Computed values

r2SCAN+rVV10 predicts that a vacuum-separated Hf0.5Zr0.5O2 (011) slab containing 8 cation planes and constructed from the antipolar orthorhombic structure (space group Pbca) (indices defined for lattice constants 10.0, 5.2, 5.1 Å, hafnium and zirconium occupying alternate planes, double-sided adsorption with 6 H2O per side in a 73 Å² cell) (remark: not checked against measurements; some molecules are loosely bound and turn easily; sensitive to the arrangement of H) has a spacing between cation layers 1 and 2 (counted from the face with the higher vacuum level) of 1.751 Å, a spacing between cation layers 2 and 3 (counted from the face with the higher vacuum level) of 1.846 Å, a spacing between cation layers 3 and 4 (counted from the face with the higher vacuum level) of 1.809 Å, a spacing between cation layers 4 and 5 (counted from the face with the higher vacuum level) of 1.831 Å, a spacing between cation layers 5 and 6 (counted from the face with the higher vacuum level) of 1.807 Å and a spacing between cation layers 6 and 7 (counted from the face with the higher vacuum level) of 1.851 Å.